DFT results

Crystal & Space group & Theory & Result \\
\hline
wurtzite-derived Mg$_{2}$SbN$_{3}$ & - & rev-vdW-DF2 & volume 14 Å³/atom \\
orthorhombic Mo$_{3}$Rh$_{5}$ & Amm2, orthorhombic & r²SCAN+SOC & formation energy -0.2 eV/atom \\
rhombohedral MgCd$_{5}$Te$_{6}$ & R3, rhombohedral & MACE-MPA-0+D3(BJ) (machine-learned potential) & formation energy -0.4 eV/atom \\
CsAgLi2Sn2S4 & Cm & r²SCAN & formation energy -0.8 eV/atom \\